Calculated properties

DFT-LDA predicts that C4N6 (Cmce) (under 4 GPa) has a calculated electronic band gap of 0.81 eV.
HISS+SOC gives CaMg3As2N6 (P1) a calculated electronic band gap of 4.78 eV.
vdW-DF-cx predicts that IrAl3 (Cmcm) has a calculated electronic band gap of 0.00 eV.
hybrid DFT (HSE06) predicts that SrClBr (R-3m) has a calculated electronic band gap of 5.84 eV.
DFT-LDA gives K3MgCdBiO6 (C2) a calculated electronic band gap of 1.38 eV.
DFT (r2SCAN) predicts that NiAs-type MgSe has a calculated electronic band gap of 3.13 eV. Measurements on MgSe (zincblende, F-43m) find a band gap of 4.0 eV.
hybrid DFT (HSE06) predicts that Ti2Cu4Ni2B (I4/mmm) has a calculated electronic band gap of 0.00 eV.
PBEsol+D3(BJ) predicts that rock salt MgTe has a calculated electronic band gap of 0.43 eV. Experimentally, MgTe (phase not stated) has a band gap of 3.5 eV (approximate value).
SCAN+rVV10 predicts that rhombohedral graphite (C) (R-3m) (-2% uniaxial strain along [11-20]) has a calculated electronic band gap of 0.00 eV. Experiment gives unstrained C (phase not stated) a band gap of 5.5 eV (indirect).
hybrid DFT (HSE06) predicts that HfGeN2O (I4mm) has a calculated electronic band gap of 1.10 eV.
AM05 gives LiMg (P-6m2) a calculated electronic band gap of 0.00 eV.
hybrid DFT (HSE06) gives HfTiMoCu (P4mm) a calculated electronic band gap of 0.00 eV.